Simulation summary

compound & symmetry & system & method & remark & highest stable charge state [e] & lower end of the stable charge-state range [e] \\
\hline
ordered In₀.₇₅Al₀.₂₅As & #215 & substitutional Mn impurity at the Al site (Mn_Al), alloy with ordered site occupancies & DFT-HSE06 & a further charge may be stable; this method missed its lab check & 0.00 & -1 \\